DFT results

C10H12I4N2Pb [P21/c] by r²SCAN+rVV10 => field gradient Vzz (N) 2.04 ×10²¹ V/m², field gradient's asymmetry (N) 0.23, quadrupole coupling size (N) 1.01 MHz, highest NQR line (N) 0.815 MHz, field gradient Vzz (Pb) -17.2 ×10²¹ V/m², field gradient's asymmetry (Pb) 0.18